Task: estimate the r2SCAN result for Ga on Si's site next to S on O's site in α-quartz SiO2 (P3221) (charge +2, C1 symmetry, atom: the defect's S, with 1 O and 1 Si as neighbours).
Answer: angle at the sulfur atom between its bonds to O and Si 120 degrees